- stannite CuZn$_2$GaSe$_4$: AMSET without the carriers' screening of phonons (r²SCAN's bands fitted to HSE06's, with spin-orbit coupling) AMSET-calculated hole mobility μ$_h$ at 600 K 20 cm²/(V s), maximum p-type power factor at 600 K from AMSET 16.8 μW/(cm K²), thermoelectric power from AMSET for 10¹⁹ holes/cm³ at 600 K 417 μV K⁻¹, ZT_max (p-type, T = 600 K, κ$_{ph}$ assumed) 0.58, AMSET-calculated p-type mobility at 600 K along the axis with the second-highest mobility 19 cm²/(V s), intrinsic hole–polar-phonon scattering rate at 600 K 108.1 per ps
- Hg2Zn2TeS3 (space group C2): AMSET without the carriers' screening of phonons (r²SCAN's bands fitted to HSE06's, with spin-orbit coupling) AMSET-calculated hole mobility μ$_h$ at 600 K 12 cm²/(V s), maximum p-type power factor at 600 K from AMSET 7.5 μW/(cm K²), thermoelectric power from AMSET for 10¹⁹ holes/cm³ at 600 K 351 μV K⁻¹, ZT_max (p-type, T = 600 K, κ$_{ph}$ assumed) 0.28, AMSET-calculated p-type mobility at 600 K along the axis with the second-highest mobility 10 cm²/(V s), intrinsic hole–polar-phonon scattering rate at 600 K 218.1 per ps
- GaAlN2 (space group Pna21), temperature: 600, bands: hse06, carriers: holes, doping: 19: AMSET without the carriers' screening of phonons (r²SCAN's bands fitted to HSE06's, with spin-orbit coupling) AMSET-calculated hole mobility μ$_h$ at 600 K 7 cm²/(V s), AMSET-calculated p-type mobility at 600 K along the axis with the second-highest mobility 5 cm²/(V s), POP share of the total hole scattering rate at 600 K (pure crystal) 89 %, intrinsic hole–polar-phonon scattering rate at 600 K 133.2 per ps, hole drift mobility μ computed using AMSET at a carrier density of 10¹⁹ cm⁻³ and 600 K 5 cm²/(V s), p-type conductivity at p = 10¹⁹ cm⁻³ and 600 K (AMSET) 8 S/cm
- S4 Si1 Zn2 (space group No. 121): AMSET without the carriers' screening of phonons (r²SCAN's bands fitted to HSE06's, with spin-orbit coupling) AMSET-calculated hole mobility μ$_h$ at 600 K 4 cm²/(V s), maximum p-type power factor at 600 K from AMSET 6.2 μW/(cm K²), thermoelectric power from AMSET for 10¹⁹ holes/cm³ at 600 K 483 μV K⁻¹, ZT_max (p-type, T = 600 K, κ$_{ph}$ assumed) 0.29, AMSET-calculated p-type mobility at 600 K along the axis with the second-highest mobility 3 cm²/(V s), intrinsic hole–polar-phonon scattering rate at 600 K 303.1 per ps
- Be5 Se2 Te3 (space group No. 119): AMSET without the carriers' screening of phonons (r²SCAN's bands fitted to HSE06's, with spin-orbit coupling) AMSET-calculated hole mobility μ$_h$ at 600 K 59 cm²/(V s), maximum p-type power factor at 600 K from AMSET 11.8 μW/(cm K²), thermoelectric power from AMSET for 10¹⁹ holes/cm³ at 600 K 302 μV K⁻¹, ZT_max (p-type, T = 600 K, κ$_{ph}$ assumed) 0.34, AMSET-calculated p-type mobility at 600 K along the axis with the second-highest mobility 71 cm²/(V s), intrinsic hole–polar-phonon scattering rate at 600 K 46.8 per ps
- Cd3 Hg1 Te4 (space group No. 215): AMSET without the carriers' screening of phonons (r²SCAN's bands fitted to HSE06's, with spin-orbit coupling) AMSET-calculated hole mobility μ$_h$ at 600 K 21 cm²/(V s), maximum p-type power factor at 600 K from AMSET 10.3 μW/(cm K²), thermoelectric power from AMSET for 10¹⁹ holes/cm³ at 600 K 368 μV K⁻¹, ZT_max (p-type, T = 600 K, κ$_{ph}$ assumed) 0.44, AMSET-calculated p-type mobility at 600 K along the axis with the second-highest mobility 21 cm²/(V s), intrinsic hole–polar-phonon scattering rate at 600 K 148.0 per ps
- Ag2 S1 Se2 Sn1 (space group No. 36): AMSET without the carriers' screening of phonons (r²SCAN's bands fitted to HSE06's, with spin-orbit coupling) AMSET-calculated hole mobility μ$_h$ at 600 K 7 cm²/(V s), maximum p-type power factor at 600 K from AMSET 13.6 μW/(cm K²), thermoelectric power from AMSET for 10¹⁹ holes/cm³ at 600 K 493 μV K⁻¹, ZT_max (p-type, T = 600 K, κ$_{ph}$ assumed) 0.56, AMSET-calculated p-type mobility at 600 K along the axis with the second-highest mobility 8 cm²/(V s), intrinsic hole–polar-phonon scattering rate at 600 K 131.7 per ps
- Sc2GeTe4 (space group C2/m), temperature: 600, bands: hse06, carriers: holes, doping: 19: AMSET without the carriers' screening of phonons (r²SCAN's bands fitted to HSE06's, with spin-orbit coupling) AMSET-calculated hole mobility μ$_h$ at 600 K 18 cm²/(V s), AMSET-calculated p-type mobility at 600 K along the axis with the second-highest mobility 17 cm²/(V s), POP share of the total hole scattering rate at 600 K (pure crystal) 97 %, intrinsic hole–polar-phonon scattering rate at 600 K 164.5 per ps, hole drift mobility μ computed using AMSET at a carrier density of 10¹⁹ cm⁻³ and 600 K 17 cm²/(V s), p-type conductivity at p = 10¹⁹ cm⁻³ and 600 K (AMSET) 27 S/cm
- WZ indium phosphide: AMSET without the carriers' screening of phonons (r²SCAN's bands fitted to HSE06's, with spin-orbit coupling) AMSET-calculated hole mobility μ$_h$ at 600 K 36 cm²/(V s), maximum p-type power factor at 600 K from AMSET 25.5 μW/(cm K²), thermoelectric power from AMSET for 10¹⁹ holes/cm³ at 600 K 396 μV K⁻¹, ZT_max (p-type, T = 600 K, κ$_{ph}$ assumed) 0.72, AMSET-calculated p-type mobility at 600 K along the axis with the second-highest mobility 40 cm²/(V s), intrinsic hole–polar-phonon scattering rate at 600 K 61.1 per ps
- Al1 Cu1 Hg2 S4 (space group No. 82): AMSET without the carriers' screening of phonons (r²SCAN's bands fitted to HSE06's, with spin-orbit coupling) AMSET-calculated hole mobility μ$_h$ at 600 K 5 cm²/(V s), maximum p-type power factor at 600 K from AMSET 11.9 μW/(cm K²), thermoelectric power from AMSET for 10¹⁹ holes/cm³ at 600 K 514 μV K⁻¹, ZT_max (p-type, T = 600 K, κ$_{ph}$ assumed) 0.52, AMSET-calculated p-type mobility at 600 K along the axis with the second-highest mobility 5 cm²/(V s), intrinsic hole–polar-phonon scattering rate at 600 K 300.6 per ps
- Zn2GeSiAs4 (space group I-4): AMSET without the carriers' screening of phonons (r²SCAN's bands fitted to HSE06's, with spin-orbit coupling) AMSET-calculated hole mobility μ$_h$ at 600 K 146 cm²/(V s), thermoelectric power from AMSET for 10¹⁹ holes/cm³ at 600 K 366 μV K⁻¹, AMSET-calculated p-type mobility at 600 K along the axis with the second-highest mobility 139 cm²/(V s), intrinsic hole–polar-phonon scattering rate at 600 K 23.6 per ps, POP share of the total hole scattering rate at 600 K (pure crystal) 86 %, p-type conductivity at p = 10¹⁹ cm⁻³ and 600 K (AMSET) 142 S/cm
- Hg1 S5 Zn4 (space group No. 160): AMSET without the carriers' screening of phonons (r²SCAN's bands fitted to HSE06's, with spin-orbit coupling) AMSET-calculated hole mobility μ$_h$ at 600 K 4 cm²/(V s), maximum p-type power factor at 600 K from AMSET 5.0 μW/(cm K²), thermoelectric power from AMSET for 10¹⁹ holes/cm³ at 600 K 460 μV K⁻¹, ZT_max (p-type, T = 600 K, κ$_{ph}$ assumed) 0.25, AMSET-calculated p-type mobility at 600 K along the axis with the second-highest mobility 6 cm²/(V s), intrinsic hole–polar-phonon scattering rate at 600 K 319.7 per ps